Simulation summary

| crystal | space group | system | functional | VBM depth below vacuum [eV] |
|---|---|---|---|---|
| (010)-oriented RbHg$_{2}$InTe$_{4}$ surface | I222 | film 13.2 angstroms in thickness | DFT-LDA | 5.6 |
| PtSe$_{2}$ | R-3m | sheet, layer count 2 | optB88-vdW | 5.4 |
| (010)-oriented CaZrO$_{3}$ surface | Cmcm | film 5.2 angstroms in thickness | HSE06 hybrid DFT | 4.0 |
| In2ZrI6 | R-3 | sheet, 4 layers | mBEEF | 6.0 |